α-cristobalite SiO<sub>2</sub>(101) surface with 4.9 single silanol groups per nm², band of the O-H stretch of OH bonded to Si (one mode per cell) at the reacting site after the step O-HfCl3* + glycol → O-HfCl2(OCH2CH2OH)* + HCl (earlier: HfCl4 binds at O-H and loses Cl as HCl), 1.6 nm² cell | rev-vdW-DF2 (remark: not checked against measurements; the product may have lower forms) | infrared intensity (per cell, field normal to the surface): 5.8 km/mol